reconstructed a-InGaZnO₄ surface with OH, recoil ejection of In from the surface, indium at a depth of 2.19 Å from the slab's highest atom, attached through 6 In–O bonds, recoiling perpendicularly outward, 0 K, 1.16 nm² cell by RPBE on r²SCAN geometries (remark: not checked against measurements; a learned potential made the glass) → neutral In removal energy at frozen geometry 10.17 eV
α-gallium nitride, cadmium-vacancy pair (CdGa–VN), charge state +2 by DFT (r2SCAN) (remark: such values missed their lab check, which had only other elements) → Ga 2p ΔBE (initial state, defective minus perfect crystal, 2-atom average at 2.8 Å from the defect center) 1.79 eV, initial-state Ga 2p BE shift vs. pristine bulk (one atom, 2.9 Å from defect center) 1.70 eV, initial-state Ga 2p BE shift vs. pristine bulk (one atom, 3.8 Å from defect center) 0.42 eV, Ga 2p ΔBE (initial state, defective minus perfect crystal, 2-atom average at 4.0 Å from the defect center) 0.41 eV
gaseous BBr3(NHMe2)⁻, doublet, in loosely held pieces, anion of: tribromo(dimethylamine)boron by ωB97X-D3(BJ) → shortest B–Br interatomic distance 1.980 Å, B–N interatomic distance 1.565 Å
alpha-alumina (R3̄c, no. 167), carbon-magnesium pair (CO–MgAl), charge -1, spin 1, about C1 symmetry, nucleus: O with 4 Al at 1.85 to 1.97 Å, 2.69 Å from the atom with the most spin by r²SCAN on HSE06 geometries (remark: in a test radical the isotropic part was over 25% off the all-electron value) → ¹⁷O isotropic hyperfine coupling constant -15.8 MHz, electron–nuclear dipolar coupling constant T for ¹⁷O (A∥ = A_iso + 2T) -3.58 MHz
Mo3Al (Pm-3n), Au migration by the vacancy mechanism, on Mo's site, paired with a vacancy of Mo by optB86b-vdW on r²SCAN geometries (remark: not checked against measurements; an upper bound; activation energies built on it missed their lab check) → E_m along [010] 3.53 eV, upper-bound activation energy for migration in three dimensions 4.00 eV, E_saddle,max (solute hops) − E_min (solute–vacancy pair) 2.42 eV
adsorbed Sb cluster of size n = 5 on Ag(111), most stable three-dimensional or standing geometry by r²SCAN+rVV10 → shortest Sb-Sb internuclear distance in the cluster 2.84 Å, nearest-neighbor distance to a surface Ag atom 2.72 Å, Bader charge transfer from the cluster to the support (positive when the cluster loses electrons) 0.10 e, net Hirshfeld spin moment of the cluster 0.0 μB, cluster adhesion energy referenced to the unrelaxed gas-phase cluster in its supported shape (positive means bound) 6.44 eV
a-InGaZnO (In:Ga:Zn = 1:3:6), Ga atom (neighbours O at 1.83, 1.85, 1.88 and 2.00 Å; nearest metal Zn at 3.10 Å; 2.0 Å from the defect) at an O vacancy (charge +2; the missing O was bonded to 1 Ga and 3 Zn; nearest metals Ga at 2.0 Å, Zn at 2.1 Å, Zn at 2.7 Å, Zn at 2.8 Å and Ga at 3.4 Å) by r²SCAN ΔSCF (remark: not checked against measurements; a learned potential made the glass; without the cell's charged background, about 0.2 eV higher per unit of positive charge) → core-electron binding energy shift ΔCEBE of Ga 2p from the Ga mean in the defect-free film 0.64 eV
bare cubic TaN(100), distorted, Zr atom (bonded to 3 N and 5 C, and to N of the surface) of intact adsorbed ZrCp(NMe2)3, coverage 0.65 per nm² by r²SCAN+rVV10 (remark: the thin slab distorts; the surface is metastable, as it has a lower form) → minimum Zr–N bond length 2.19 Å, longest Zr-N bond distance 2.40 Å, minimum Zr–C bond length 2.55 Å, longest Zr-C bond distance 2.70 Å, adsorbate–substrate bond distance d(Zr–N) 2.11 Å, height relative to the topmost heavy atom of the surface before adsorption 2.3 Å